Crystal	Space group	System	Method	D(E) averaged from about 0.4 eV below to about 0.4 eV above EF [states/eV per atom]
AuNb6Rh	Pm-3	vanadium-for-Nb substitution, 1 in 24	r2SCAN+SOC	0.976
V5Mo7	C2/m	-	AM05	0.703